We ran B2GP-PLYP-D3(BJ)//ωB97X-D3(BJ) on the gas-phase dissociation Nb(NMe2)3 → Nb(NMe2)2 + NMe2 (remark: not checked against measurements) and found that its ΔE_diss(0 K) is 3.48 eV.

We ran r²SCAN-D4//ωB97X-D3(BJ) on the Mo(NH2) + NH2 dissociation channel of the isolated Mo(NH2)2 molecule (remark: not checked against measurements; a structure keeps a stray imaginary mode) and found that its ΔE_diss(0 K) is 3.48 eV.

When cleavage of the B(OH2)–H bond in gas-phase BH(OH2) is calculated with ωB97M-V//ωB97X-D3(BJ) (remark: not checked against measurements; a structure keeps a stray imaginary mode; the neutral has a lower form), the ΔE_diss(0 K) is 3.66 eV.

When the gas-phase dissociation SiCl(NMe2)3 → SiCl(NMe2)2 + NMe2 is calculated with r²SCAN-D4//ωB97X-D3(BJ) (remark: not checked against measurements), the ΔE_diss(0 K) is 3.80 eV.

When the gas-phase dissociation GaMe2(OSiH3) → GaMe(OSiH3) + CH3 is calculated with B2GP-PLYP-D3(BJ)//ωB97X-D3(BJ) (remark: not checked against measurements), the ΔE_diss(0 K) is 3.13 eV.

When the gas-phase dissociation TaO(NH2) → Ta(NH2) + O is calculated with CCSD(T)//ωB97X-D3(BJ) (remark: not checked against measurements), the ΔE_diss(0 K) is 8.13 eV.

When the AsH2 + AsH2 dissociation channel of the isolated As2H4 molecule (parent molecule: diarsane) is calculated with ωB97M-V//ωB97X-D3(BJ) (remark: not checked against measurements), the ΔE_diss(0 K) is 1.97 eV.

We ran ωB97M-V//ωB97X-D3(BJ) on the gas-phase dissociation LaCl2(NEtMe) → LaCl2 + NEtMe (remark: not checked against measurements) and found that its ΔE_diss(0 K) is 3.84 eV.